Calculated properties

Calculations on the band of the antisymmetric Si-O stretch of O bonded to two Si (one mode per cell) at the reacting site after the step O-H* + Si(nPr)(OMe)3 → O-Si(nPr)(OMe)2* + MeOH on SiO2(101) (α-cristobalite, 4.9 single silanols/nm²) (lateral cell size 1.6 nm²) with PBEsol (remark: not checked against measurements; the product may have lower forms) yield a surface-normal component of the infrared intensity per cell of 160 km/mol. Calculations on the band of the Si-Si stretch of SiH3 bonded to Si (mixed with the motion of the slab's own bonds; one mode per cell) at the reacting site after the step SiH4(g) → SiH3* + H* (at the two atoms of one dimer (bare Si and bare Si)) on (2×1) reconstruction of clean Si(001) (lateral cell size 2.4 nm²) with r2SCAN+rVV10 (remark: not checked against measurements; this method's intensities are noisy on Si and Ge, and weak ones by twofold or more; the product may have lower forms) yield a surface-normal component of the infrared intensity per cell of 0.3 km/mol. Calculations on the band of the C-H stretch of CH3 bonded to N (mixed with the symmetric C-H stretch of CH3 bonded to N; the 3rd highest in wavenumber of 3 such; 2 modes per cell) at the reacting site after the step N-H* + HfCp(NMe2)3 → N-Hf(C5H5)(NMe2)2* + HNMe2 on β-Si3N4(0001) with 6.0 NH2 and 6.0 NH per nm² (1.5 nm² cell) with rev-vdW-DF2 (remark: not checked against measurements; the product may have lower forms) yield a surface-normal component of the infrared intensity per cell of 31 km/mol. With PBEsol, we obtain for the band of the bend of OH bonded to two Al (the 2nd highest in wavenumber of 4 such; 2 modes per cell) at the reacting site before the step O-H* + SiMe3Cl → O-SiMe3* + HCl on hydroxylated α-Al2O3(0001), with 15.3 bridging OH per nm² (1.4 nm² cell) (remark: not checked against measurements) a surface-normal component of the infrared intensity per cell of 10 km/mol.